Relaxed structures from a DFT study of Al(N(CH3)2)3I adsorbed on Al-terminated D023-ZrAl3(110)

They can include metastable forms and reference structures, such as a clean host or a free molecule. Learned potentials proposed many of the starting structures, and made any amorphous part.

A slab (Al111C6H18IN3Zr30), relaxed in rev-vdW-DF2 with the first 80 atoms held:
169
Lattice="16.5987 0 0 -7.5872 14.7631 0 0 0 27.5" pbc="T T F"
Al 8.299 0 6
Al 15.389 0.738 6
Al 5.881 1.476 6
Al 12.971 2.215 6
Al 3.462 2.953 6
Al 10.552 3.691 6
Al 1.044 4.429 6
Al 8.134 5.167 6
Al -1.375 5.905 6
Al 5.715 6.643 6
Al -3.794 7.382 6
Al 3.296 8.12 6
Al 10.386 8.858 6
Al 0.878 9.596 6
Al 7.968 10.334 6
Al -1.541 11.072 6
Al 5.549 11.81 6
Al -3.959 12.549 6
Al 3.131 13.287 6
Al -6.378 14.025 6
Al 3.546 0.37 7.417
Zr 10.692 1.2 7.417
Zr 1.07 1.753 7.417
Al 8.216 2.583 7.417
Al -1.292 3.323 7.417
Zr 5.854 4.153 7.417
Zr 12.831 4.705 7.417
Al 3.379 5.535 7.417
Al 10.47 6.275 7.417
Zr 1.017 7.105 7.417
Zr 7.994 7.658 7.417
Al -1.458 8.488 7.417
Al 5.633 9.228 7.417
Zr -3.82 10.058 7.417
Zr 3.157 10.611 7.417
Al 10.303 11.441 7.417
Al 0.796 12.181 7.417
Zr 7.942 13.011 7.417
Zr -1.68 13.563 7.417
Al 5.466 14.393 7.417
Al 8.299 0 8.834
Al 15.389 0.738 8.834
Al 5.881 1.476 8.834
Al 12.971 2.215 8.834
Al 3.462 2.953 8.834
Al 10.552 3.691 8.834
Al 1.044 4.429 8.834
Al 8.134 5.167 8.834
Al -1.375 5.905 8.834
Al 5.715 6.643 8.834
Al -3.794 7.382 8.834
Al 3.296 8.12 8.834
Al 10.386 8.858 8.834
Al 0.878 9.596 8.834
Al 7.968 10.334 8.834
Al -1.541 11.072 8.834
Al 5.549 11.81 8.834
Al -3.959 12.549 8.834
Al 3.131 13.287 8.834
Al -6.378 14.025 8.834
Zr 3.488 0.276 10.25
Al 10.634 1.106 10.25
Al 1.127 1.846 10.25
Zr 8.273 2.676 10.25
Zr -1.349 3.229 10.25
Al 5.797 4.059 10.25
Al 12.889 4.799 10.25
Zr 3.436 5.629 10.25
Zr 10.413 6.182 10.25
Al 0.96 7.012 10.25
Al 8.051 7.752 10.25
Zr -1.401 8.582 10.25
Zr 5.576 9.134 10.25
Al -3.877 9.964 10.25
Al 3.214 10.704 10.25
Zr 10.36 11.534 10.25
Zr 0.738 12.087 10.25
Al 7.885 12.917 10.25
Al -1.623 13.657 10.25
Zr 5.523 14.487 10.25
Al 8.299 0.003 11.583
Al 5.882 1.477 11.583
Al 3.463 2.95 11.583
Al 1.044 4.43 11.575
Al -1.375 5.906 11.574
Al 12.803 7.382 11.582
Al 10.386 8.859 11.583
Al 7.97 10.335 11.582
Al 5.552 11.807 11.579
Al 3.126 13.288 11.58
Al 15.375 0.747 11.716
Al 12.985 2.206 11.716
Al 10.539 3.698 11.698
Al 8.145 5.16 11.72
Al 5.694 6.655 11.723
Al 3.31 8.109 11.723
Al 0.862 9.603 11.723
Al -1.521 11.059 11.723
Al -3.971 12.556 11.72
Al -6.366 14.017 11.698
Zr 1.075 1.751 13.039
Zr 5.838 4.143 13.05
Zr 12.827 4.71 13.039
Zr 7.993 7.678 13.049
Zr -1.662 13.572 13.049
Zr 10.692 1.207 13.056
Zr 1.004 7.083 13.053
Zr -3.821 10.039 13.05
Zr 3.165 10.624 13.052
Zr 7.947 13.014 13.056
Al 3.513 0.293 13.382
Al 8.246 2.655 13.379
Al 3.416 5.605 13.421
Al 10.416 6.211 13.382
Al -1.413 8.553 13.42
Al 5.582 9.156 13.416
Al 10.353 11.501 13.38
Al 0.755 12.103 13.416
Al -1.388 3.165 13.5
Al 5.585 14.588 13.559
Al 8.314 0.004 14.229
Al 5.88 1.474 14.235
Al 3.447 2.941 14.23
Al 1.016 4.401 14.23
Al -1.387 5.869 14.228
Al 12.802 7.363 14.23
Al 10.385 8.856 14.235
Al 7.964 10.349 14.229
Al 5.551 11.841 14.215
Al 3.157 13.303 14.216
Al 10.493 3.725 14.471
Al 8.129 5.168 14.538
Al -3.957 12.546 14.537
Al -6.322 13.989 14.473
Al 5.699 6.651 14.554
Al 3.3 8.109 14.556
Al 0.866 9.595 14.556
Al -1.527 11.062 14.554
Al 15.496 0.725 14.766
Al 12.911 2.306 14.766
N 15.526 0.64 16.805
H 10.878 1.444 16.758
N 12.826 2.318 16.807
H 8.003 13.269 16.75
H 12.194 0.27 16.937
H 0.834 1.61 16.938
H 12.866 4.459 16.907
H 6.371 13.941 16.903
H 11.234 3.737 17.001
H -6.692 14.588 17.011
C 11.855 1.27 17.242
C 7.412 14.071 17.227
C 0.323 0.72 17.325
C 12.29 3.617 17.312
I -0.685 4.27 17.318
Al 14.549 2.079 17.687
H 11.718 1.3 18.334
H 7.48 13.957 18.32
H 0.318 0.745 18.431
H 12.322 3.64 18.416
H 13.24 0.005 19.341
N 14.381 1.799 19.471
C 13.674 0.686 20.085
H -1.123 3.506 20.085
C 14.934 2.653 20.511
H 14.346 0.083 20.732
H 12.845 1.038 20.735
H -0.961 2.094 21.162
H 14.137 3.054 21.172

A slab (Al111C6H18IN3Zr30), relaxed in rev-vdW-DF2 with the first 80 atoms held:
169
Lattice="16.5987 0 0 -7.5872 14.7631 0 0 0 27.5" pbc="T T F"
Al 8.299 0 6
Al 15.389 0.738 6
Al 5.881 1.476 6
Al 12.971 2.215 6
Al 3.462 2.953 6
Al 10.552 3.691 6
Al 1.044 4.429 6
Al 8.134 5.167 6
Al -1.375 5.905 6
Al 5.715 6.643 6
Al -3.794 7.382 6
Al 3.296 8.12 6
Al 10.386 8.858 6
Al 0.878 9.596 6
Al 7.968 10.334 6
Al -1.541 11.072 6
Al 5.549 11.81 6
Al -3.959 12.549 6
Al 3.131 13.287 6
Al -6.378 14.025 6
Al 3.546 0.37 7.417
Zr 10.692 1.2 7.417
Zr 1.07 1.753 7.417
Al 8.216 2.583 7.417
Al -1.292 3.323 7.417
Zr 5.854 4.153 7.417
Zr 12.831 4.705 7.417
Al 3.379 5.535 7.417
Al 10.47 6.275 7.417
Zr 1.017 7.105 7.417
Zr 7.994 7.658 7.417
Al -1.458 8.488 7.417
Al 5.633 9.228 7.417
Zr -3.82 10.058 7.417
Zr 3.157 10.611 7.417
Al 10.303 11.441 7.417
Al 0.796 12.181 7.417
Zr 7.942 13.011 7.417
Zr -1.68 13.563 7.417
Al 5.466 14.393 7.417
Al 8.299 0 8.834
Al 15.389 0.738 8.834
Al 5.881 1.476 8.834
Al 12.971 2.215 8.834
Al 3.462 2.953 8.834
Al 10.552 3.691 8.834
Al 1.044 4.429 8.834
Al 8.134 5.167 8.834
Al -1.375 5.905 8.834
Al 5.715 6.643 8.834
Al -3.794 7.382 8.834
Al 3.296 8.12 8.834
Al 10.386 8.858 8.834
Al 0.878 9.596 8.834
Al 7.968 10.334 8.834
Al -1.541 11.072 8.834
Al 5.549 11.81 8.834
Al -3.959 12.549 8.834
Al 3.131 13.287 8.834
Al -6.378 14.025 8.834
Zr 3.488 0.276 10.25
Al 10.634 1.106 10.25
Al 1.127 1.846 10.25
Zr 8.273 2.676 10.25
Zr -1.349 3.229 10.25
Al 5.797 4.059 10.25
Al 12.889 4.799 10.25
Zr 3.436 5.629 10.25
Zr 10.413 6.182 10.25
Al 0.96 7.012 10.25
Al 8.051 7.752 10.25
Zr -1.401 8.582 10.25
Zr 5.576 9.134 10.25
Al -3.877 9.964 10.25
Al 3.214 10.704 10.25
Zr 10.36 11.534 10.25
Zr 0.738 12.087 10.25
Al 7.885 12.917 10.25
Al -1.623 13.657 10.25
Zr 5.523 14.487 10.25
Al -1.379 5.909 11.523
Al 5.88 1.469 11.579
Al 3.452 2.946 11.574
Al 12.8 7.38 11.575
Al 10.382 8.859 11.574
Al 7.966 10.34 11.58
Al 5.544 11.808 11.591
Al 3.133 13.277 11.588
Al 0.713 14.761 11.581
Al 15.38 0.759 11.733
Al 12.995 2.201 11.729
Al 10.543 3.693 11.719
Al 1.042 4.433 11.671
Al 8.168 5.149 11.717
Al 5.732 6.634 11.656
Al 3.314 8.112 11.703
Al 0.857 9.615 11.724
Al -1.543 11.075 11.702
Al -3.984 12.569 11.72
Al -6.366 14.029 11.726
Zr 5.866 4.113 13.022
Zr 12.84 4.716 13.047
Zr 1.012 7.12 13.002
Zr 8.021 7.675 13.032
Zr -3.855 10.053 13.032
Zr 10.69 1.178 13.053
Zr 1.083 1.79 13.082
Zr 3.132 10.574 13.105
Zr 7.928 13.007 13.056
Zr -1.675 13.575 13.054
Al 3.431 5.609 13.331
Al -1.42 8.6 13.318
Al 3.5 0.304 13.409
Al 8.273 2.642 13.402
Al 10.427 6.195 13.403
Al 5.563 9.115 13.446
Al 10.337 11.527 13.407
Al 5.513 14.471 13.426
Al -1.289 3.303 13.464
Al 0.713 12.013 13.562
Al -1.386 5.966 14.107
Al 5.889 1.475 14.233
Al 3.463 2.974 14.207
Al 12.795 7.393 14.215
Al 10.382 8.862 14.226
Al 7.954 10.335 14.226
Al 5.532 11.793 14.236
Al 3.116 13.257 14.234
Al 0.716 14.737 14.224
Al 5.794 6.585 14.39
Al 1.093 4.656 14.543
Al 8.156 5.143 14.544
Al -1.616 11.073 14.506
Al 15.378 0.769 14.567
Al 12.992 2.218 14.559
Al 10.547 3.69 14.55
Al 3.301 8.029 14.625
Al -3.988 12.563 14.551
Al -6.372 14.036 14.557
Al 0.785 9.408 14.753
H -1.313 7.68 16.249
H 4.121 5.669 16.472
N 1.072 5.196 16.568
H -1.042 5.62 16.617
N 3.4 7.674 16.627
N 0.445 8.813 16.692
H -1.624 9.331 16.815
H -0.616 3.909 16.854
H 2.952 4.207 16.895
H 5.356 6.882 16.904
Al 1.542 7.163 16.943
H 3.421 9.799 16.852
C -0.973 8.451 16.956
C -0.309 4.944 17.086
C 4.301 6.579 17.057
H 4.973 9.002 17.129
H 1.516 3.203 17.166
C 1.934 4.215 17.302
C 3.886 8.913 17.299
H 1.714 10.406 17.384
H -0.025 10.755 17.396
C 0.73 9.973 17.591
H -1.095 8.087 17.992
H 4.173 6.359 18.132
H -0.35 5.095 18.177
H 1.975 4.443 18.378
H 3.691 8.883 18.383
H 0.677 9.681 18.651
I 1.471 7.028 19.578

A slab (Al111C6H18IN3Zr30), relaxed in rev-vdW-DF2 with the first 80 atoms held:
169
Lattice="16.5987 0 0 -7.5872 14.7631 0 0 0 27.5" pbc="T T F"
Al 8.299 0 6
Al 15.389 0.738 6
Al 5.881 1.476 6
Al 12.971 2.215 6
Al 3.462 2.953 6
Al 10.552 3.691 6
Al 1.044 4.429 6
Al 8.134 5.167 6
Al -1.375 5.905 6
Al 5.715 6.643 6
Al -3.794 7.382 6
Al 3.296 8.12 6
Al 10.386 8.858 6
Al 0.878 9.596 6
Al 7.968 10.334 6
Al -1.541 11.072 6
Al 5.549 11.81 6
Al -3.959 12.549 6
Al 3.131 13.287 6
Al -6.378 14.025 6
Al 3.546 0.37 7.417
Zr 10.692 1.2 7.417
Zr 1.07 1.753 7.417
Al 8.216 2.583 7.417
Al -1.292 3.323 7.417
Zr 5.854 4.153 7.417
Zr 12.831 4.705 7.417
Al 3.379 5.535 7.417
Al 10.47 6.275 7.417
Zr 1.017 7.105 7.417
Zr 7.994 7.658 7.417
Al -1.458 8.488 7.417
Al 5.633 9.228 7.417
Zr -3.82 10.058 7.417
Zr 3.157 10.611 7.417
Al 10.303 11.441 7.417
Al 0.796 12.181 7.417
Zr 7.942 13.011 7.417
Zr -1.68 13.563 7.417
Al 5.466 14.393 7.417
Al 8.299 0 8.834
Al 15.389 0.738 8.834
Al 5.881 1.476 8.834
Al 12.971 2.215 8.834
Al 3.462 2.953 8.834
Al 10.552 3.691 8.834
Al 1.044 4.429 8.834
Al 8.134 5.167 8.834
Al -1.375 5.905 8.834
Al 5.715 6.643 8.834
Al -3.794 7.382 8.834
Al 3.296 8.12 8.834
Al 10.386 8.858 8.834
Al 0.878 9.596 8.834
Al 7.968 10.334 8.834
Al -1.541 11.072 8.834
Al 5.549 11.81 8.834
Al -3.959 12.549 8.834
Al 3.131 13.287 8.834
Al -6.378 14.025 8.834
Zr 3.488 0.276 10.25
Al 10.634 1.106 10.25
Al 1.127 1.846 10.25
Zr 8.273 2.676 10.25
Zr -1.349 3.229 10.25
Al 5.797 4.059 10.25
Al 12.889 4.799 10.25
Zr 3.436 5.629 10.25
Zr 10.413 6.182 10.25
Al 0.96 7.012 10.25
Al 8.051 7.752 10.25
Zr -1.401 8.582 10.25
Zr 5.576 9.134 10.25
Al -3.877 9.964 10.25
Al 3.214 10.704 10.25
Zr 10.36 11.534 10.25
Zr 0.738 12.087 10.25
Al 7.885 12.917 10.25
Al -1.623 13.657 10.25
Zr 5.523 14.487 10.25
Al 8.299 0.003 11.582
Al 5.882 1.477 11.583
Al 3.464 2.951 11.582
Al 1.044 4.43 11.574
Al -1.375 5.906 11.575
Al 12.803 7.382 11.582
Al 10.386 8.859 11.583
Al 7.971 10.335 11.583
Al 5.552 11.807 11.58
Al 3.126 13.288 11.579
Al 15.375 0.747 11.716
Al 12.985 2.206 11.716
Al 10.539 3.698 11.698
Al 8.145 5.16 11.72
Al 5.694 6.656 11.723
Al 3.31 8.109 11.723
Al 0.862 9.603 11.723
Al -1.52 11.059 11.723
Al -3.971 12.555 11.72
Al -6.366 14.017 11.698
Zr 1.076 1.752 13.038
Zr 5.838 4.143 13.05
Zr 12.827 4.709 13.04
Zr 7.994 7.678 13.049
Zr -1.662 13.571 13.049
Zr 10.692 1.206 13.055
Zr 1.004 7.083 13.054
Zr -3.821 10.038 13.05
Zr 3.165 10.624 13.052
Zr 7.948 13.014 13.057
Al 3.513 0.293 13.382
Al 8.246 2.655 13.379
Al 3.416 5.606 13.42
Al 10.416 6.21 13.382
Al -1.413 8.552 13.421
Al 5.582 9.157 13.416
Al 10.354 11.5 13.378
Al 0.755 12.102 13.416
Al -1.388 3.166 13.5
Al 5.585 14.588 13.557
Al 8.314 0.004 14.229
Al 5.88 1.474 14.235
Al 3.447 2.941 14.23
Al 1.017 4.402 14.228
Al -1.388 5.867 14.232
Al 12.802 7.362 14.23
Al 10.385 8.856 14.235
Al 7.965 10.349 14.229
Al 5.551 11.841 14.216
Al 3.157 13.302 14.214
Al 10.495 3.724 14.472
Al 8.13 5.168 14.538
Al -3.956 12.545 14.538
Al -6.32 13.988 14.471
Al 5.699 6.651 14.554
Al 3.301 8.109 14.556
Al 0.866 9.595 14.556
Al -1.527 11.061 14.554
Al 15.498 0.727 14.766
Al 12.91 2.301 14.765
H 10.898 1.342 16.736
N 15.557 0.663 16.805
N 12.817 2.278 16.802
H 8.107 13.295 16.763
H 12.253 0.209 16.888
H 0.834 1.698 16.893
H 12.79 4.416 16.947
H 6.455 13.911 16.949
H 11.18 3.642 17.013
H -6.632 14.681 16.996
C 11.881 1.19 17.215
C 7.499 14.08 17.247
C 0.358 0.799 17.304
C 12.238 3.548 17.329
I -0.747 4.302 17.325
Al 14.543 2.077 17.687
H 11.745 1.192 18.308
H 7.596 13.976 18.34
H 0.368 0.844 18.409
H 12.261 3.55 18.434
H 5.719 14.711 19.327
N 14.368 1.789 19.47
C 13.703 0.646 20.076
H -1.228 3.547 20.094
C 14.863 2.671 20.515
H 14.394 0.072 20.73
H 12.853 0.961 20.716
H -1.015 2.148 21.178
H 14.038 3.035 21.162

A slab (Al111C6H18IN3Zr30), relaxed in rev-vdW-DF2 with the first 80 atoms held:
169
Lattice="16.5987 0 0 -7.5872 14.7631 0 0 0 27.5" pbc="T T F"
Al 8.299 0 6
Al 15.389 0.738 6
Al 5.881 1.476 6
Al 12.971 2.215 6
Al 3.462 2.953 6
Al 10.552 3.691 6
Al 1.044 4.429 6
Al 8.134 5.167 6
Al -1.375 5.905 6
Al 5.715 6.643 6
Al -3.794 7.382 6
Al 3.296 8.12 6
Al 10.386 8.858 6
Al 0.878 9.596 6
Al 7.968 10.334 6
Al -1.541 11.072 6
Al 5.549 11.81 6
Al -3.959 12.549 6
Al 3.131 13.287 6
Al -6.378 14.025 6
Al 3.546 0.37 7.417
Zr 10.692 1.2 7.417
Zr 1.07 1.753 7.417
Al 8.216 2.583 7.417
Al -1.292 3.323 7.417
Zr 5.854 4.153 7.417
Zr 12.831 4.705 7.417
Al 3.379 5.535 7.417
Al 10.47 6.275 7.417
Zr 1.017 7.105 7.417
Zr 7.994 7.658 7.417
Al -1.458 8.488 7.417
Al 5.633 9.228 7.417
Zr -3.82 10.058 7.417
Zr 3.157 10.611 7.417
Al 10.303 11.441 7.417
Al 0.796 12.181 7.417
Zr 7.942 13.011 7.417
Zr -1.68 13.563 7.417
Al 5.466 14.393 7.417
Al 8.299 0 8.834
Al 15.389 0.738 8.834
Al 5.881 1.476 8.834
Al 12.971 2.215 8.834
Al 3.462 2.953 8.834
Al 10.552 3.691 8.834
Al 1.044 4.429 8.834
Al 8.134 5.167 8.834
Al -1.375 5.905 8.834
Al 5.715 6.643 8.834
Al -3.794 7.382 8.834
Al 3.296 8.12 8.834
Al 10.386 8.858 8.834
Al 0.878 9.596 8.834
Al 7.968 10.334 8.834
Al -1.541 11.072 8.834
Al 5.549 11.81 8.834
Al -3.959 12.549 8.834
Al 3.131 13.287 8.834
Al -6.378 14.025 8.834
Zr 3.488 0.276 10.25
Al 10.634 1.106 10.25
Al 1.127 1.846 10.25
Zr 8.273 2.676 10.25
Zr -1.349 3.229 10.25
Al 5.797 4.059 10.25
Al 12.889 4.799 10.25
Zr 3.436 5.629 10.25
Zr 10.413 6.182 10.25
Al 0.96 7.012 10.25
Al 8.051 7.752 10.25
Zr -1.401 8.582 10.25
Zr 5.576 9.134 10.25
Al -3.877 9.964 10.25
Al 3.214 10.704 10.25
Zr 10.36 11.534 10.25
Zr 0.738 12.087 10.25
Al 7.885 12.917 10.25
Al -1.623 13.657 10.25
Zr 5.523 14.487 10.25
Al 5.882 1.467 11.518
Al 3.465 2.948 11.621
Al 1.035 4.425 11.638
Al -1.383 5.912 11.563
Al 12.797 7.384 11.582
Al 10.38 8.853 11.586
Al 7.977 10.324 11.586
Al 5.552 11.81 11.577
Al 3.133 13.286 11.578
Al 0.72 14.762 11.579
Al 15.39 0.758 11.73
Al 13 2.206 11.724
Al 10.543 3.7 11.721
Al 8.148 5.165 11.717
Al 5.686 6.653 11.732
Al 3.284 8.124 11.659
Al 0.851 9.621 11.708
Al -1.533 11.062 11.714
Al -3.981 12.559 11.723
Al -6.361 14.028 11.724
Zr 10.707 1.184 13.046
Zr 5.87 4.123 13.006
Zr 0.977 7.109 13.001
Zr 3.164 10.626 13.035
Zr -1.665 13.561 13.039
Zr 1.106 1.793 13.077
Zr 12.84 4.716 13.056
Zr 7.966 7.641 13.098
Zr -3.838 10.051 13.05
Zr 7.937 12.994 13.051
Al 3.365 5.517 13.284
Al 3.518 0.311 13.409
Al 8.299 2.662 13.391
Al 10.41 6.192 13.412
Al -1.426 8.58 13.394
Al 10.344 11.518 13.412
Al 0.754 12.106 13.391
Al 5.531 14.474 13.419
Al -1.283 3.293 13.459
Al 5.543 9.062 13.556
Al 5.958 1.452 14.103
Al -1.389 5.937 14.195
Al 12.79 7.386 14.232
Al 10.364 8.852 14.232
Al 7.944 10.318 14.235
Al 5.547 11.796 14.22
Al 3.141 13.285 14.226
Al 0.737 14.752 14.223
Al 3.571 2.898 14.422
Al 3.213 8.116 14.389
Al 1.113 4.524 14.498
Al 8.123 5.138 14.535
Al 0.853 9.615 14.53
Al -6.363 14.029 14.544
Al 15.411 0.763 14.558
Al 13.001 2.215 14.555
Al 10.553 3.688 14.556
Al -1.534 11.068 14.551
Al -3.967 12.559 14.552
Al 5.463 6.403 14.779
H 5.93 3.232 16.389
H 1.524 7.034 16.365
N 3.824 2.882 16.482
N 1.431 4.903 16.537
H 1.99 1.78 16.583
H 5.467 1.539 16.68
H 3.451 0.817 16.798
N 4.772 6.059 16.768
H -0.072 6.404 16.762
C 5.215 2.591 16.918
H 0.592 2.947 16.866
H 3.376 7.7 16.869
C 2.982 1.784 17.046
H -0.547 4.294 17.008
Al 3.328 4.664 17.043
C 1.006 6.269 16.957
H 6.544 4.885 17.117
C 0.485 3.972 17.233
H 5.067 8.133 17.211
C 4.3 7.354 17.355
C 6.018 5.745 17.545
H 6.698 6.612 17.492
H 5.32 2.717 18.011
H 1.189 6.421 18.035
H 2.893 1.87 18.141
H 0.629 3.993 18.325
H 4.1 7.245 18.434
H 5.789 5.543 18.604
I 3.227 4.566 19.639
